Calculated properties

With GGA-PBE, we obtain for ZrPt3Se8 in C2/m (-1.5% uniaxial strain along [001]) a density of states N(E) averaged over approximately EF ± 0.4 eV of 0.247 states/eV per atom.
With GGA-PBE, we obtain for ordered W0.5Mo0.5Ge0.5Si1.5 in P4mm, no. 99 (+3.6% (001) biaxial strain, out-of-plane dimension fixed) a density of states N(E) averaged over approximately EF ± 0.4 eV of 0.163 states/eV per atom, a strain-induced change in total energy of 50.07 meV per atom and an avg. in-plane stress (+ = tension) of 14.68 GPa.
With revPBE+D3(BJ), we obtain for ordered Sn1.5Ge0.5C in Cmc2_1, no. 36 a density of states N(E) averaged over approximately EF ± 0.4 eV of 0.112 states/eV per atom.
Calculations on Mo5 N7 W2 in P-6m2, no. 187 (biaxial ε∥ = -0.75%, (0001) plane) with GGA-PBE yield a density of states N(E) averaged over approximately EF ± 0.4 eV of 0.556 states/eV per atom, a strain-induced change in total energy of 2.397 meV per atom and an avg. in-plane stress (+ = tension) of -4.851 GPa.
Calculations on Co1 Si8 Ti7 in Pm, no. 6 with GGA-PBEsol yield a density of states N(E) averaged over approximately EF ± 0.4 eV of 0.580 states/eV per atom.
Calculations on Co1 Pt3 Si8 in Cmmm, no. 65 (-1.5% [001] uniaxial strain) with GGA-PBE yield a density of states N(E) averaged over approximately EF ± 0.4 eV of 0.205 states/eV per atom and a uniaxial normal stress (compression negative) of -1.971 GPa.
With DFT-LDA, we obtain for C5 Ge3 Hf2 Si6 in P3m1, no. 156 a density of states N(E) averaged over approximately EF ± 0.4 eV of 0.236 states/eV per atom.
With r2SCAN+rVV10, we obtain for hexagonal Laves phase HfAl2 (biaxial ε∥ = -1.6%, (0001) plane) a density of states N(E) averaged over approximately EF ± 0.4 eV of 0.295 states/eV per atom.
With GGA-PBE, we obtain for Sb in P6_3/mmc, no. 194 a density of states N(E) averaged over approximately EF ± 0.4 eV of 0.651 states/eV per atom.
Calculations on N7 Ti6 Zr1 in C2/m, no. 12 (biaxial ε∥ = +0.75%, (001) plane) with GGA-PBE yield a density of states N(E) averaged over approximately EF ± 0.4 eV of 0.411 states/eV per atom.
Calculations on L12 Fe3Pd (without spin polarization) with r²SCAN yield a density of states N(E) averaged over approximately EF ± 0.4 eV of 1.789 states/eV per atom.
Calculations on O8 Ti1 V2 W1 in P2/m, no. 10 (P = 4 GPa) with GGA-PBE yield a density of states N(E) averaged over approximately EF ± 0.4 eV of 0.460 states/eV per atom, a spin polarisation in the vicinity of the Fermi level of 76.48 % and a largest atomic spin magnetic moment of 1.365 μB.